First-principles data

According to PET-OMAD-S (machine-learned potential), MgZr4In5 in P4/mmm (remark: without LO-TO splitting) has a top zone-centre optical mode of 227 1/cm.
According to SevenNet-l3i5 (machine-learned potential), Rb4F3Br in Pmmm (remark: without LO-TO splitting) has a top zone-centre optical mode of 193 1/cm.